{"compound": "Na₂Te₂O₇", "space_group": "Imma", "system": "start: HSE06", "method": "G0W0@HSE06 (with r2SCAN's spin-orbit coupling added)", "least direct gap by G0W0 from HSE06 with spin-orbit coupling [eV]": 4.01, "excess of the least direct gap over the band gap by G0W0 from HSE06 with spin-orbit coupling [eV]": 0.02}